With HSE06@PBE, we obtain for the cubic AlSb(1 1 0) surface (slab thickness = 13.1 Å) a theoretical bandgap of 1.17 eV. In the lab, bulk AlSb (zincblende, F-43m) shows a band gap of 1.63 eV.

With HSE06@PBE, we obtain for the (11-20) surface of CaZrO3 (space group P3m1) (7.1 Å film) a theoretical bandgap of 4.80 eV.

With LDA, we obtain for the C40 NbSi2(0001) surface (space group P6422) (slab thickness = 11.0 Å) a theoretical bandgap of 0.00 eV. In experiments on bulk NbSi2 (P6222), the band gap is 0 eV (a metal, no gap).

With HSE03, we obtain for AlIn2GaTe4 (space group I222) (remark: doubtful: the step to a band edge, which was taken from another method's bands, may not hold here) a theoretical bandgap of 0.00 eV.